Computed values

r2SCAN+rVV10 run on Si2O3ClF [R3m] finished: density = 2.27 g/cm^3, energy relative to competing phases = 37 meV atom⁻¹, crystal binding energy relative to isolated atoms = 5.71 eV/atom
r2SCAN meta-GGA run on Mg5Ag [Pmmn] finished: cell volume per atom = 20.6 A^3/atom
r2SCAN+rVV10 run on monoclinic lutetium oxide [C2/m, no. 12] finished: density = 10.39 g/cm^3, crystal binding energy relative to isolated atoms = 7.43 eV/atom; vs observed: Lu2O3 (cubic, Ia-3): density = 9.41 g/cm³ (298 K)
r2SCAN+rVV10 run on La2CI2 [P2/m] finished: net magnetic moment μ = 0.00 μB/atom
r2SCAN meta-GGA run on hexagonal BInTi2 [P6_3/mmc, no. 194] finished: net magnetic moment μ = 0.00 μB/atom
r2SCAN meta-GGA run on MgRuF6 [R-3] finished: net magnetic moment μ = 0.25 μB/atom
r2SCAN+rVV10 run on hexagonal ErHTe [P-6m2, no. 187] (remark: 4f moments left out) finished: net magnetic moment μ = 0.00 μB/atom
r2SCAN meta-GGA run on Ti4RuB2 [Cmmm] finished: ΔH_f = -0.73 eV/atom
r2SCAN meta-GGA run on monoclinic CrF4Na [P2_1/c, no. 14] finished: density = 3.37 g/cm^3, energy relative to competing phases = 2 meV atom⁻¹, crystal binding energy relative to isolated atoms = 4.45 eV/atom
r2SCAN meta-GGA run on cubic AgF6K2Na [Fm-3m, no. 225] finished: density = 3.50 g/cm^3, energy relative to competing phases = -15 meV atom⁻¹, crystal binding energy relative to isolated atoms = 3.44 eV/atom
HSE06 hybrid DFT run on rhombohedral I3InSn [R3c, no. 161] finished: theoretical E_g^dir = 1.73 eV
r2SCAN meta-GGA run on rhombohedral Be2NbNi [R-3m, no. 166] finished: ΔH_f = -0.30 eV/atom
r2SCAN meta-GGA run on gamma-lithium beryllium silicate finished: density = 2.65 g/cm^3, energy relative to competing phases = 7 meV atom⁻¹, crystal binding energy relative to isolated atoms = 5.70 eV/atom; vs observed: Li2BeSiO4 (liberite, Pc): density = 2.69 g/cm³
r2SCAN meta-GGA run on tetragonal Ba2CrO6W [I4/mmm, no. 139] finished: density = 7.35 g/cm^3, energy relative to competing phases = 60 meV atom⁻¹, crystal binding energy relative to isolated atoms = 6.02 eV/atom
r2SCAN meta-GGA run on rhombohedral Hf2N2Th [R-3m, no. 166] finished: ΔH_f = -1.44 eV/atom
r2SCAN+U run on tetragonal LiO2V [I4_1/amd, no. 141] finished: density = 4.25 g/cm^3, energy relative to competing phases = 20 meV atom⁻¹; vs observed: LiO2V (R-3m): density = 4.4 g/cm³